Computed values

Compound  System  Theory  Remark  Result
gas-phase ion-pair formation e⁻ + GaF3(thf) → GaF2(thf)⁺ + F⁻ + e⁻  thf: tetrahydrofuran  ωB97M-V//ωB97X-D3(BJ)  not checked against measurements  thermochemical onset at 0 K 9.00 eV
pristine (0001) facet of α-phase Al$_{2}$O$_{3}$  surface O atom (bonded to Al, and to Mo of the adsorbate; 0.9 Å above the adsorbate-free surface's top heavy atom) beside intact adsorbed MoOCl4, adsorbed at a surface density of 0.73 × 10¹⁴ per cm²  r2SCAN on r2SCAN+rVV10 geometries  partly dissociated, with a bond stretched by over 18%; a bond of the surface opens  initial-state Bader charge of O (no core hole) -1.08 e
the aqueous cleavage of the Si-Ge bond of SiH2F-GeH3 (a cluster model of SiGe) by OH⁻  3 further explicit waters, etchant at 1 mol/L, associative path  PBE0-D3(BJ)/SMD//B3LYP-D4  this method missed its lab check; rough, as its top isn't a saddle; ωB97M-V's barriers for Ge and SiGe are far above those from measured etch rates  ΔG‡(25 °C, largest rise from reactants or any earlier minimum) 34.3 kJ/mol; log10 of the reaction rate per bond in 1/s from the Eyring equation at 25 °C with 1 M etchant 6.8
the gas-phase dissociation BCl2(OSiH3) → BCl(OSiH3) + Cl  -  r2SCAN-D4//ωB97X-D3(BJ)  not checked against measurements  bond strength (BDE, 0 K) 5.00 eV
freestanding (100)-oriented cubic Fm-3m HfO$_{2}$ thin film with a thickness of 6 cation layers  clean slab with symmetry constraints  r2SCAN+rVV10  this method missed its lab check; keeps its phase only while its symmetry is held  (d_1,2 − d$_{bulk}$)/d$_{bulk}$ for cation planes numbered from the surface (mean over both sides of the slab) -2.9 %; (d_2,3 − d$_{bulk}$)/d$_{bulk}$ for cation planes numbered from the surface (mean over both sides of the slab) 0.9 %; (d_3,4 − d$_{bulk}$)/d$_{bulk}$ for cation planes numbered from the surface (mean over both sides of the slab) -0.3 %
amorphous-phase InGaZnO$_{4}$  O atom (bonded to 3 In and 1 Ga; 3.70 Å from the defect) at interstitial H (charge -1; as a hydroxyl; nearest metals Ga at 2.4 Å, Ga at 2.5 Å, Ga at 2.7 Å, In at 2.8 Å and Ga at 2.9 Å)  HSE06 on r2SCAN geometries  such values missed their lab check; a learned potential made the glass; it may ionize in a larger cell; metals trap two of the electrons, and in HSE06 such forms are almost never as stable as charge +1  C_Q(¹⁷O) -2.72 MHz
a single Ir adatom on Ir(111) with Ta in a quarter of its top layer  -  r2SCAN+rVV10  this method missed its lab check on metal adatoms; the program warned about an electronic state; the added element's arrangement is assumed  E$_{b}$ of the adatom relative to the free atom (negative = bound) -6.016 eV
Si(110):H (one H per top Si atom) after 0.8 nm⁻² of the H is displaced by Cl  reaction H(surface) + HCl(g) → Cl(surface) + H2(g), 1.25 nm² supercell  r2SCAN+rVV10  this method missed its lab check on metals  coverage-averaged reaction energy, 0 → this coverage -0.84 eV
CH⁻ + I dissociation channel of electron attachment to an isolated CHI molecule  -  ωB97M-V//ωB97X-D3(BJ)  not checked against measurements; a ground state's spin is unsure  thermochemical onset at 0 K 1.37 eV
reaction Ru(cod)(CO)3(g) + 1/9 (CH3)3CNH2(g) → Ru(s) + 59/18 CH3CCH(g) + 3/2 CO2(g) + 1/9 HCN(g)  cod: 1,5-cyclooctadiene  rev-vdW-DF2  this method missed its lab check, putting depositions too far uphill  reaction energy (electronic) 5.01 eV; Gibbs free energy change at 200 °C for gaseous reactants and products each at 1 bar 1.55 eV; Gibbs free energy change at 300 °C for gaseous reactants and products each at 1 bar 0.90 eV; Gibbs free energy change at 400 °C for gaseous reactants and products each at 1 bar 0.25 eV
gas-phase reaction GaCl2(OSiMe3) → GaCl2 + OSiMe3  -  a collision-limit estimate on ωB97M(2)//PBE0-D3(BJ)  not checked against measurements  maximum possible log10 k∞ at 200 °C, k∞ in s⁻¹ -29.0; maximum possible log10 k∞ at 300 °C, k∞ in s⁻¹ -20.5; maximum possible log10 k∞ at 400 °C, k∞ in s⁻¹ -14.5
the aqueous oxidation of the Si-Si bond of SiH2(OH)-SiH2F (a cluster model of silicon) by HO2⁻  3 further explicit waters, etchant at 1 mol/L, multistep oxidation  PBE0-D3(BJ)/SMD//B3LYP-D4  this method missed its lab check  ΔG‡(25 °C, largest rise from reactants or any earlier minimum) 21.3 kJ/mol; log10 of the reaction rate per bond in 1/s from the Eyring equation at 25 °C with 1 M etchant 9.1